compound & space group & method & result \\
\hline
K2MnI2Br4 & C2/m & r2SCAN+U+rVV10 & mean Bader charge (K) 0.86 e; mean Bader charge (Mn) 1.34 e; mean Bader charge (I) -0.39 e; mean Bader charge (Br) -0.57 e \\
Cs2CrP3O10 & P21/c & r2SCAN+U & formation energy -2.6 eV per atom \\
LiCl3 & P21/m & r2SCAN+rVV10 & hole density of states mass 6.9 m_e; effective density of valence states at 300 K 4.5e+20 per cm³; distance to the next valence band 0.13 eV \\
Mg3NiAl3Ge2 & P-62m & r²SCAN & unscreened plasma energy of free electrons 4.40 eV; least unscreened plasma energy over polarisations 3.55 eV; lowest plasmon 15.90 eV; sunlight absorbed by an opaque piece 41 %; daylight through a 10 nm film 12 %; width of hyperbolic range 0.00 eV \\